Simulation summary

Calculations on monoclinic NbWCN (Cm) with optB86b-vdW yield a density of states within about 0.4 eV of the Fermi level of 0.136 states/eV per atom. With WC, we obtain for hexagonal niobium carbide (P6₃mc) a density of states within about 0.4 eV of the Fermi level of 0.514 states/eV per atom. Calculations on MoP (P63/mmc) with PBE yield a density of states within about 0.4 eV of the Fermi level of 0.444 states/eV per atom. Calculations on hexagonal TaW₃C₂ (P6₃/mmc) (pressure: 12 GPa) with r2SCAN yield a density of states within about 0.4 eV of the Fermi level of 0.605 states/eV per atom. Calculations on monoclinic Zr₃CN₂ (C2/m) with optB88-vdW yield a density of states within about 0.4 eV of the Fermi level of 0.283 states/eV per atom. With PBE, we obtain for orthorhombic CaFe₂Te₄ (Imma) a density of states within about 0.4 eV of the Fermi level of 1.001 states/eV per atom and a largest spin moment on one atom of 1.947 μB. With PBE, we obtain for monoclinic Co₈Si₃Ge (Pm) (nonmagnetic calculation) a density of states within about 0.4 eV of the Fermi level of 1.017 states/eV per atom. Calculations on monoclinic CrMnPGe (Cm) (under uniaxial strain of -1% in the [100] direction) with PBEsol (remark: doubtful) yield a density of states within about 0.4 eV of the Fermi level of 0.742 states/eV per atom, a largest spin moment on one atom of 1.505 μB, an energy relative to the unstrained cell of 0.741 meV/atom and a uniaxial stress, positive in tension of -1.893 GPa.